Simulation summary

Crystal	Case	Method	Remark	Result
shorted FeCAP made of (111)-oriented Pca21 HfO2 and Ru(0001) electrodes	6 cation planes thick, hcp Ru strained to fit the film, abrupt single-domain model, polarization counted from cubic fluorite, with 1/2 O removed for each outermost cation at its top interface, polarized away from the top interface	r2SCAN+rVV10	not checked against measurements	zero-field surface-normal polarization of the local structure at mid-thickness (cubic fluorite taken as P = 0) 35.9 μC cm⁻²; electric flux density D at mid-thickness of the film 37.1 μC cm⁻²; mid-film ε⊥ (vs. bulk clamped to the film's in-plane lattice) -0.1 %; bulk-averaged out-of-plane polar cation–anion offset Δz_bulk 0.17 angstrom
short-circuited Ni(001)/ZrO2(100)/Ni(001) capacitor with a tetragonal (P42/nmc) film	8-cation-plane film at the polar phase's lattice, pseudocubic indices, 4-fold axis in-plane ∥ the polar phase's long axis, fcc Ni strained to fit the film, abrupt single-domain	r2SCAN+rVV10	not checked against measurements	zero-field surface-normal polarization of the local structure at mid-thickness (cubic fluorite taken as P = 0) 0.0 μC cm⁻²; electric flux density D at mid-thickness of the film 0.1 μC cm⁻²; mid-film ε⊥ (vs. bulk clamped to the film's in-plane lattice) 0.1 %
short-circuited TaN(111)/Hf0.5Zr0.5O2(001)/TaN(111) capacitor with a polar Pca2_1 film and Ta-terminated electrodes	8 cation layers thick, ordered alloy, rock-salt TaN strained to match the film, abrupt interfaces, single domain, polarization referenced to cubic fluorite, 1/2 extra F per outermost cation at the top interface, polarization pointing away from that interface	r2SCAN+rVV10	not checked against measurements; an electrode reconstructed	zero-field surface-normal polarization of the local structure at mid-thickness (cubic fluorite taken as P = 0) 58.4 μC cm⁻²; electric flux density D at mid-thickness of the film 59.5 μC cm⁻²; mid-film ε⊥ (vs. bulk clamped to the film's in-plane lattice) -0.3 %
shorted FeCAP made of (111)-oriented Pca21 ZrO2 and Ru(0001) electrodes	6 cation planes thick, hcp Ru strained to fit the film, abrupt single-domain model, polarization counted from cubic fluorite, with 1 O added for each outermost cation at its top interface, polarized away from the top interface	r2SCAN+rVV10	not checked against measurements	zero-field surface-normal polarization of the local structure at mid-thickness (cubic fluorite taken as P = 0) 23.2 μC cm⁻²; electric flux density D at mid-thickness of the film 21.3 μC cm⁻²; mid-film ε⊥ (vs. bulk clamped to the film's in-plane lattice) 0.2 %; bulk-averaged out-of-plane polar cation–anion offset Δz_bulk 0.17 angstrom
shorted FeCAP made of (001)-oriented Pca21 Hf0.5Zr0.5O2 and Mo(110) electrodes	8 cation planes thick, ordered alloy, bcc Mo strained to fit the film, abrupt single-domain model, polarization counted from cubic fluorite, with Mo in place of all the outermost cations and 1 O added for each outermost cation at its top interface, polarized toward the top interface	r2SCAN+rVV10	not checked against measurements	zero-field surface-normal polarization of the local structure at mid-thickness (cubic fluorite taken as P = 0) 60.2 μC cm⁻²; electric flux density D at mid-thickness of the film 62.0 μC cm⁻²; mid-film ε⊥ (vs. bulk clamped to the film's in-plane lattice) -0.3 %; bulk-averaged out-of-plane polar cation–anion offset Δz_bulk 0.29 angstrom
a shorted capacitor of tetragonal (P4mm) BaTiO3 (001) between Al(001) electrodes	16 cation planes thick, ending in TiO2 below and BaO above, fcc Al strained to fit the film, started as one domain, polarized away from the top interface	r2SCAN+rVV10	not checked against measurements; an electrode reconstructed; carriers spilled into the film in r2SCAN+rVV10, so barriers and fields reflect a pinned band edge, not the interface	out-of-plane polarisation P⊥ (film-centre structure, zero field) 28.7 μC cm⁻²; electric flux density D at mid-thickness of the film 29.1 μC cm⁻²
a shorted capacitor of wurtzite Zn0.67Mg0.33O (0001) between Ru(0001) electrodes	8 cation planes thick, ordered alloy with zigzag chains of the rarer cation, hcp Ru strained to fit the film, abrupt single-domain model	r2SCAN+rVV10	not checked against measurements; a band edge is near the Fermi level in r2SCAN+rVV10, so carriers may spill into the film	zero-field Pz of the mid-film structure (layered hexagonal reference) 85.4 μC cm⁻²; electric flux density D at mid-thickness of the film 87.5 μC cm⁻²
a shorted capacitor of polar (Pca21) Hf0.5Zr0.5O2 (001) between O-ended RuO2(100) electrodes	8 cation planes thick, ordered alloy, rutile RuO2 strained to fit the film, abrupt single-domain model, polarization counted from cubic fluorite, with 1 O removed for each outermost cation at its top interface, polarized toward the top interface	r2SCAN+rVV10	not checked against measurements; an electrode reconstructed	zero-field surface-normal polarization of the local structure at mid-thickness (cubic fluorite taken as P = 0) 42.2 μC cm⁻²; electric flux density D at mid-thickness of the film 39.1 μC cm⁻²; mid-film ε⊥ (vs. bulk clamped to the film's in-plane lattice) 0.0 %
a shorted capacitor of wurtzite Al0.67Sc0.33N (0001) between Pt(111) electrodes	8 cation planes thick, ordered alloy with zigzag chains of the rarer cation, fcc Pt strained to fit the film, single domain, with In in place of all the outermost cations at its top interface, polarized toward the top interface	r2SCAN+rVV10	not checked against measurements; a band edge is near the Fermi level in r2SCAN+rVV10, so carriers may spill into the film	zero-field Pz of the mid-film structure (layered hexagonal reference) 112.8 μC cm⁻²; electric flux density D at mid-thickness of the film 116.6 μC cm⁻²
short-circuited TiN(111)/Hf0.5Zr0.5O2(001)/TiN(111) capacitor with a polar Pca2_1 film and Ti-terminated electrodes	8 cation planes thick, ordered alloy, rock-salt TiN strained to fit the film, single domain, polarization counted from cubic fluorite, with Si in place of all the outermost cations at its top interface, polarized toward the top interface	r2SCAN+rVV10	not checked against measurements; an interface reacted	zero-field surface-normal polarization of the local structure at mid-thickness (cubic fluorite taken as P = 0) 49.3 μC cm⁻²; electric flux density D at mid-thickness of the film 48.1 μC cm⁻²; mid-film ε⊥ (vs. bulk clamped to the film's in-plane lattice) 0.3 %
MFM capacitor at 0 V (ferroelectric: tetragonal P4mm KNbO3 (001), both electrodes: Rh (001))	16-cation-plane film, NbO2-terminated at the bottom and KO-terminated at the top, Rh (fcc) strained to the film in-plane lattice, sharp interfaces, single domain, polarization up, toward the top electrode	r2SCAN+rVV10	not checked against measurements; a band edge is near the Fermi level in r2SCAN+rVV10, so carriers may spill into the film	out-of-plane polarisation P⊥ (film-centre structure, zero field) 36.1 μC cm⁻²
MFM capacitor at 0 V (ferroelectric: tetragonal P4mm PbTiO3 (001), both electrodes: Ir (001))	16-cation-plane film, TiO2-terminated at the bottom and PbO-terminated at the top, Ir (fcc) strained to the film in-plane lattice, sharp interfaces, single domain, polarization up, toward the top electrode	r2SCAN+rVV10	not checked against measurements	out-of-plane polarisation P⊥ (film-centre structure, zero field) 96.5 μC cm⁻²; electric flux density D at mid-thickness of the film 97.0 μC cm⁻²; mid-film ε⊥ (vs. bulk clamped to the film's in-plane lattice) 0.8 %; bulk-averaged out-of-plane polar cation–anion offset Δz_bulk 0.41 angstrom